Crystal  Space group  System  Theory  Remark  Result
alpha-GaN  -  nitrogen-on-gallium antisite defect (N_Ga), charge +3, Cs symmetry, atom: the defect's N, with 3 N as neighbours  r2SCAN  -  single-atom (Einstein) wavenumber (stiffest axis, with all other atoms held) 948 cm-1; single-atom (Einstein) wavenumber (middle axis, with all other atoms held) 802 cm-1; single-atom (Einstein) wavenumber (softest axis, with all other atoms held) 645 cm-1
3C-SiC  -  boron–boron complex (B_Si–B_Si), 3C polytype, charge -1, Cs symmetry, atom: the defect's B with the shorter distance to its nearest C, with 3 C as neighbours  r2SCAN  -  single-atom (Einstein) wavenumber (stiffest axis, with all other atoms held) 719 cm-1; single-atom (Einstein) wavenumber (middle axis, with all other atoms held) 716 cm-1; single-atom (Einstein) wavenumber (softest axis, with all other atoms held) 496 cm-1
beta-Ga2O3  -  lithium at the gallium position (Li_Ga), charge +1, at a 4-fold site of Ga, Cs symmetry, atom: the defect's Li, with 4 O as neighbours  HSE06 at r2SCAN's lattice  the ground state's spin is unsure  single-atom (Einstein) wavenumber (stiffest axis, with all other atoms held) 566 cm-1
α-Al2O3  R-3c, #167  gallium–carbon complex (Ga_Al–C_Al), charge +2, C1 symmetry, atom: the defect's C, with 3 O as neighbours  r2SCAN  a nearby empty level may soften the modes too much  single-atom (Einstein) wavenumber (stiffest axis, with all other atoms held) 1245 cm-1; single-atom (Einstein) wavenumber (middle axis, with all other atoms held) 1216 cm-1; single-atom (Einstein) wavenumber (softest axis, with all other atoms held) 726 cm-1